1. CaZr4As5 (R-3m): r2SCAN, at 300 K with vibrations volume at 300 K with vibrations by r2SCAN 21.57 Å³ per atom
2. TaNiGa (F-43m): r2SCAN, at 300 K with vibrations volume at 300 K with vibrations by r2SCAN 15.54 Å³ per atom
3. AuGaO2 (R-3m): r2SCAN, at 300 K with vibrations volume at 300 K with vibrations by r2SCAN 12.16 Å³ per atom
4. Ti6PdAs (Pm-3): r2SCAN, at 300 K with vibrations volume at 300 K with vibrations by r2SCAN 16.05 Å³ per atom